First-principles data

In2AsSb (P1), neutral As vacancy (site 2 of 2), 32-atom cell, from the pure elements / WC (remark: doubtful: it includes the strain energy of another functional's geometry) / defect formation enthalpy ΔHf 2.21 eV
WMo3Se8 (Imm2), neutral W-on-Mo antisite (site 2 of 2), 24-atom cell, from the pure elements / BEEF-vdW (remark: doubtful: it includes the strain energy of another functional's geometry) / defect formation enthalpy ΔHf 0.40 eV
Hf6Zr2N (Fm-3m), neutral Zr monovacancy, 36-atom supercell, referenced to the pure elements / rev-vdW-DF2 (remark: doubtful: it includes the strain energy of another functional's geometry) / defect formation enthalpy ΔHf 2.79 eV
Ti5Pt5Ge3Si2 (Imm2), neutral Pt monovacancy (site 2 of 3), 30-atom supercell, referenced to the pure elements / HSE (remark: doubtful: it includes the strain energy of another functional's geometry) / defect formation enthalpy ΔHf 4.05 eV
Ba3Zn4Ga2 (C2/m), neutral Zn monovacancy (next to 2 Ga and 1 Zn), 27-atom supercell, referenced to the pure elements / HSE (remark: doubtful: it includes the strain energy of another functional's geometry) / defect formation enthalpy ΔHf 0.76 eV
NaCaYF6 (P3), neutral interstitial F, 27-atom supercell, referenced to the pure elements / AM05 (remark: doubtful: it includes the strain energy of another functional's geometry) / defect formation enthalpy ΔHf 1.18 eV
Cs2BrClF2 (I4mm), neutral Cl monovacancy, 30-atom supercell, referenced to the pure elements / SevenNet-0 (machine-learned potential) / defect formation enthalpy ΔHf 0.93 eV
TaMo2 (I4/mmm), neutral Ta-on-Mo antisite, 27-atom cell, Ta-rich / GGA-PBEsol / defect formation enthalpy ΔHf -0.19 eV
Na2CdSnCl6 (R3), neutral Cd-on-Na antisite (site 2 of 2), 30-atom cell, from the pure elements / DFT-LDA (remark: doubtful: it includes the strain energy of another functional's geometry) / defect formation enthalpy ΔHf 3.28 eV
GaAlP2 (C2), neutral Al monovacancy (site 1 of 4), 32-atom supercell, referenced to the pure elements / HSE (remark: doubtful: it includes the strain energy of another functional's geometry) / defect formation enthalpy ΔHf 5.80 eV
LaAuN (P4/nmm), neutral Au monovacancy, 24-atom supercell, referenced to the pure elements / GGA-PBEsol / defect formation enthalpy ΔHf 0.88 eV
Pd3S8 (R-3), neutral interstitial Pd, 33-atom host supercell, S-rich regime / MACE-MPA-0 (machine-learned potential) / defect formation enthalpy ΔHf -0.29 eV
Zr3Pt2AuAl3 (P31m), neutral Au monovacancy, 54-atom supercell, referenced to the pure elements / r²SCAN+SOC (remark: doubtful: it includes the strain energy of another functional's geometry) / defect formation enthalpy ΔHf 2.90 eV
CuIn4AlO8 (F-43m), neutral antisite Cu on the In sublattice, 28-atom supercell, referenced to the pure elements / GGA-PBEsol / defect formation enthalpy ΔHf 1.95 eV
CdHg2S3 (I-4m2), neutral S monovacancy (next to 2 Cd and 2 Hg), 30-atom supercell, referenced to the pure elements / r²SCAN / defect formation enthalpy ΔHf 1.91 eV
PtS2, neutral Pt-on-S antisite in a sheet, 36-atom cell, S-rich / mBEEF (remark: doubtful: it includes the strain energy of another functional's geometry) / defect formation enthalpy ΔHf 3.20 eV
GaAl5P6 (P-4m2), neutral P monovacancy (site 2 of 3), 48-atom supercell, referenced to the pure elements / r²SCAN / defect formation enthalpy ΔHf 4.65 eV
TaCo2Al5 (I4/mmm), neutral Ta monovacancy, 40-atom supercell, referenced to the pure elements / MS-B86bl (remark: doubtful: it includes the strain energy of another functional's geometry) / defect formation enthalpy ΔHf 1.37 eV
In2Al3P2As3 (Imm2), neutral antisite Al on the P sublattice (next to 4 Al), 30-atom supercell, referenced to the pure elements / r²SCAN / defect formation enthalpy ΔHf 4.10 eV
Hf3Sn2Se5Te5 (P1), neutral Se monovacancy (site 2 of 5), 30-atom supercell, referenced to the pure elements / rev-vdW-DF2 (remark: doubtful: it includes the strain energy of another functional's geometry) / defect formation enthalpy ΔHf 0.14 eV
Ga3AlN3P (Pm), neutral Ga monovacancy (site 1 of 3), 32-atom supercell, referenced to the pure elements / GGA-PBEsol / defect formation enthalpy ΔHf 3.70 eV
Pb6STe5 (P-1), neutral Pb monovacancy (next to 2 S and 4 Te), 24-atom supercell, referenced to the pure elements / DFT-LDA (remark: doubtful: it includes the strain energy of another functional's geometry) / defect formation enthalpy ΔHf 2.33 eV
BaMnRhP2 (I-4m2), neutral antisite P on the Mn sublattice, 25-atom supercell, referenced to the pure elements / DFT-LDA (remark: doubtful: it includes the strain energy of another functional's geometry) / defect formation enthalpy ΔHf 1.89 eV
BaPb2Ti3O9 (Pm), neutral O vacancy (site 4 of 9), 30-atom cell, from the pure elements / GGA-PBEsol / defect formation enthalpy ΔHf 5.54 eV
Ba2ScFeO6 (Fm-3m), neutral Sc monovacancy, 40-atom supercell, referenced to the pure elements / HSE (remark: not the ground state; doubtful: it includes the strain energy of another functional's geometry) / defect formation enthalpy ΔHf 13.93 eV
In2TeSe (P3m1), neutral Se monovacancy (site 1 of 2), 32-atom supercell, referenced to the pure elements / DFT-LDA (remark: doubtful: it includes the strain energy of another functional's geometry) / defect formation enthalpy ΔHf 2.79 eV
Sr4PbO5 (I4), neutral Pb vacancy, 40-atom cell, from the pure elements / HSE / defect formation enthalpy ΔHf 1.50 eV
Pd6Ga8Al (R-3), neutral Pd vacancy, 30-atom cell, from the pure elements / r²SCAN / defect formation enthalpy ΔHf 1.86 eV
Mg3Pd12Al (P4/mmm), neutral Pd monovacancy (site 5 of 5), 32-atom supercell, referenced to the pure elements / r²SCAN / defect formation enthalpy ΔHf 1.13 eV
YGaAl2N4 (Pm), neutral N monovacancy (next to 3 Al), 32-atom supercell, referenced to the pure elements / GGA-PBEsol / defect formation enthalpy ΔHf 4.52 eV
sodium hexatitanate (C2/m), neutral O monovacancy (site 2 of 7), 42-atom supercell, referenced to the pure elements / r²SCAN / defect formation enthalpy ΔHf 5.90 eV
Zr2NbCN2 (I4/mmm), neutral Nb monovacancy, 30-atom supercell, referenced to the pure elements / r²SCAN / defect formation enthalpy ΔHf 3.08 eV